Calculated properties

formula	symmetry	functional	remark	net magnetic moment μ [μB per atom]
beryllium silicon nitride (BeSiN₂)	Pna2₁	r2SCAN meta-GGA	-	0.00
LaAlI (lanthanum aluminum iodide)	P3̄m1	vdW-DF-cx	-	0.00
AlB₂N₃	P6̄2m	HSE06+D3	-	0.00
CsLu₄In₅ intermetallic	P4/mmm	DFT (PBE)	-	0.00
Ca₂SbBr	Fm3̄m	r2SCAN meta-GGA	-	0.00
Sr2Zn2O2SeS	P3m1	r2SCAN meta-GGA	-	0.00
PbSbO2Br	I4mm	rev-vdW-DF2	-	0.00
gallium oxyhydroxide (GaO(OH))	R3m	r2SCAN meta-GGA	-	0.00
Th₃Al₆H (thorium aluminum hydride)	P3m1	r2SCAN meta-GGA	-	0.00
BaFe₂Al₉ intermetallic	P6/mmm	r2SCAN meta-GGA	-	0.00
Ag₅Ga₅Te₆S₄	C222	r2SCAN+rVV10	-	0.00
YCuTe₂ (yttrium copper telluride)	P3m1	r2SCAN meta-GGA	-	0.00
Ca₅Sn₂S₈ (calcium tin sulfide)	Immm	r2SCAN meta-GGA	-	0.00
HfGa₂ intermetallic	I4₁/amd	r2SCAN meta-GGA	-	0.00
LaIrGe (lanthanum iridium germanide)	P4/nmm	r2SCAN meta-GGA	-	0.00
KBiO₂ (potassium bismuth oxide)	C2/c	r2SCAN+rVV10	-	0.00
Tl₂Sn₂S₅ (thallium tin sulfide)	C2/c	r2SCAN+rVV10	-	0.00
SmNiBC	P4/nmm	r2SCAN meta-GGA	4f moments left out	0.00
Zn₂TaN₃ (zinc tantalum nitride)	Cmc2₁	HSE06+D3	-	0.00
YOF	P4222	r2SCAN meta-GGA	-	0.00
ZrTa₆B₁₄ (zirconium tantalum boride)	P6/m	r2SCAN meta-GGA	-	0.00
Tb₂Al₃C₃H₂	R3m	r2SCAN meta-GGA	4f moments left out	0.00
Rb₂SiCl₆	Fm3̄m	r2SCAN+rVV10	-	0.00
TiNi2Si2	I4/mmm	r2SCAN meta-GGA	the magnetic order is undecided	0.07